Computed values

HfN (F-43m) by DFT (LDA) -> density of electronic states g(E) within roughly 0.2 eV on either side of the Fermi level 0.313 states/eV per atom, average Fermi velocity 7.485 10⁵ m/s, energy relative to the rock-salt phase 407.1 meV per atom
Ni2PbO3 (#65), on the lattice of PbPd2O3 by DFT-r2SCAN -> net magnetic moment μ 0.5 μ_B/atom
Cu2ClI (#156) by PET-MAD-S 1.6 (machine-learned potential) -> stiffness matrix element C44 9.85 GPa
Pb2SSe (R-3m) by DFT-PBEsol -> atomic volume 27 A^3/atom